DFT results

Task: estimate the PET-OMat-S (machine-learned potential) result for hexagonal La2Rh3Zn (#194).
Answer: ΔHf -0.65 eV/atom

Task: estimate the DFT-PBEsol result for orthorhombic NbV2C (#63).
Answer: ΔHf -0.42 eV/atom